Q: What does r2SCAN+rVV10 give for SiMe4 adsorbed on bare bixbyite Y2O3(111) (intact molecule, surface coverage 0.52 nm^-2)?
A: The shortest bond from adsorbate C to surface Y is 3.02 Å and the largest change in Si-C bond length on adsorption is 0.013 Å.